diamond cubic Si in Fd-3m, B at a substitutional site next to the Ni interstitial, charge 0, spin 1/2, about Cs symmetry, nucleus: Si with 4 Si at 2.35 to 2.37 Å, 4.68 Å from the atom with the most spin by PBEsol on HSE06 geometries (remark: another electronic state than HSE06's) => atomic spin population (Voronoi partitioning) 0.009 electrons
C in Fd-3m, Be on C's site next to O on C's site, charge +1, spin 1/2, about Cs symmetry, nucleus: C with 4 C at 1.53 to 1.55 Å, 2.42 Å from the atom with the most spin by r²SCAN on HSE06 geometries => atomic spin population (Voronoi partitioning) 0.033 electrons